When the initial uptake of bis(ethylcyclopentadienyl)ruthenium with no inhibitor on clean Ru(0001) compared with amorphous Ta2O5 with an OH density of 4.7 nm⁻² (precursor at 10 Pa) is calculated with transition-state theory on rev-vdW-DF2//r2SCAN+rVV10 (no better than guessing on published processes) (remark: this method missed its lab check on sticking probabilities; first steps on ideal surfaces, not a film's selectivity; one patch of a glass that a learned potential made; the slab has a lower form; this approach missed its lab check on selectivity; uptake on Ru(0001) may be too high), the log10 of the uptake rate ratio of Ru(0001) to Ta2O5 at 150 °C is 11.0, the log10 of the uptake rate ratio of Ru(0001) to Ta2O5 at 250 °C is 9.8 and the log10 of the uptake rate ratio of Ru(0001) to Ta2O5 at 350 °C is 9.2.